Compound & System & Method & Remark & In 1s binding energy shift without final-state effects, relative to the In average in the defect-free film [eV] & Initial-state contribution to the In 1s binding energy shift, referenced to the same atom with no defect present [eV] \\
\hline
InGaZnO4 in a low-density amorphous state at 4.75 g/cm³ & In atom (bonded to 4 O; to 5 O without the defect; 2.46 Å from the defect) at an O vacancy holding one H (charge +1; as H on metal; the missing O was bonded to 2 In and 1 Ga; nearest metals Ga at 1.9 Å, In at 2.1 Å, In at 2.5 Å, Ga at 3.3 Å and In at 3.7 Å) & r²SCAN & not checked against measurements; a learned potential made the glass; without the cell's charged background, about 0.2 eV higher per unit of positive charge; with the core hole its sign may differ & 0.65 & 0.64 \\